According to r2SCAN + T-matrix and Boltzmann transport, a P_Si center in 4H-silicon carbide (4H polytype, quasicubic silicon site, +1 charge state, defect density 1 × 10²⁰ cm⁻³, without phonon-electron scattering, orientational average) (remark: this method missed its lab check on dopants that give free carriers; the defect's scattering is probably a little low) has a lattice thermal conductivity at 300 K (free paths limited by boundaries to 20 nm) of 31.5 W/(m K), a lattice thermal conductivity at 300 K (free paths limited by boundaries to 100 nm) of 90.7 W/(m K) and a lattice thermal conductivity at 300 K (free paths limited by boundaries to 1000 nm) of 224 W/(m K).
According to r2SCAN + T-matrix and Boltzmann transport, a W_C center in cubic diamond (carbon) (charge state +1, 1 unpaired electron, free-carrier scattering neglected, defect concentration 1 × 10²⁰ cm⁻³) (remark: this method missed its lab check on dopants that give free carriers; leaves out scattering by the defect's spin or reorientation; rough, as its electronic state depends on the k-points; the force constants are rough) has a lattice thermal conductivity at 300 K (with only the defect's mass change) of 494 W/(m K) and a lattice thermal conductivity at 300 K (with only the defect's force-constant change) of 447 W/(m K).
According to PBEsol (partly with r2SCAN force constants) + T-matrix and Boltzmann transport, a B_O center in cubic magnesium oxide (Fm-3m) (1E20 defects/cm3 of charge +3, B shifted off its lattice site (interstitial-like, adjacent vacancy), phonon scattering by carriers not included) (remark: the same calculation in r2SCAN missed its lab check on dopants that give free carriers) has a lattice thermal conductivity at 300 K (with only the defect's mass change) of 53.8 W/(m K).
At the r2SCAN + T-matrix and Boltzmann transport level, Ir on Al's site in alpha-Al2O3 (R-3c) (neutral, averaged over directions) (remark: this method missed its lab check) shows a lattice thermal conductivity at 300 K (1e17 defects/cm³) of 39.5 W/(m K), a lattice thermal conductivity at 300 K (1e18 defects/cm³) of 39.1 W/(m K), a lattice thermal conductivity at 300 K (1e19 defects/cm³) of 36.4 W/(m K), a lattice thermal conductivity at 300 K (1e20 defects/cm³) of 25.7 W/(m K) and a lattice thermal conductivity at 300 K (1e21 defects/cm³) of 10.9 W/(m K).
According to r2SCAN + T-matrix and Boltzmann transport, an Al_In center in bixbyite indium oxide (Ia-3) (In(S6) site, q = +2, without phonon-carrier scattering, n_def = 1e20 cm⁻³) (remark: this method missed its lab check on dopants that give free carriers; the defect's scattering is probably a little low) has a lattice thermal conductivity at 300 K (free paths limited by boundaries to 20 nm) of 3.13 W/(m K), a lattice thermal conductivity at 300 K (free paths limited by boundaries to 100 nm) of 4.72 W/(m K) and a lattice thermal conductivity at 300 K (free paths limited by boundaries to 1000 nm) of 7.57 W/(m K).
According to PBEsol (partly with r2SCAN force constants) + T-matrix and Boltzmann transport, a Mn_Al center in w-aluminum nitride (isotropic average, defect density 1e20 cm-3, +2 charge state, 2 unpaired spins, electron-phonon scattering not included) (remark: the same calculation in r2SCAN missed its lab check on dopants that give free carriers; leaves out scattering by the defect's spin or reorientation) has a lattice thermal conductivity at 300 K (with only the defect's mass change) of 211 W/(m K).
At the PBEsol (partly with r2SCAN force constants) + T-matrix and Boltzmann transport level, a Ta_Ge center in diamond-cubic germanium (defect conc. 1E20/cm3, q = -1, 2 unpaired e⁻, excl. free-carrier scattering) (remark: the same calculation in r2SCAN missed its lab check on dopants that give free carriers; leaves out scattering by the defect's spin or reorientation; from a small supercell, whose images affect the defect strongly; the host's gap nearly or wholly closes in this functional; sensitive to a small gap between the defect's levels) shows a lattice thermal conductivity at 300 K (with only the defect's mass change) of 35.6 W/(m K) and a lattice thermal conductivity at 300 K (with only the defect's force-constant change) of 29.1 W/(m K).
According to r2SCAN + T-matrix and Boltzmann transport, Er on In's site in zinc-blende InP (F-43m) (neutral) (remark: this method missed its lab check) has a lattice thermal conductivity at 300 K (1e17 defects/cm³) of 63.8 W/(m K), a lattice thermal conductivity at 300 K (1e18 defects/cm³) of 60.7 W/(m K), a lattice thermal conductivity at 300 K (1e19 defects/cm³) of 46.1 W/(m K), a lattice thermal conductivity at 300 K (1e20 defects/cm³) of 25.8 W/(m K) and a lattice thermal conductivity at 300 K (1e21 defects/cm³) of 11.6 W/(m K).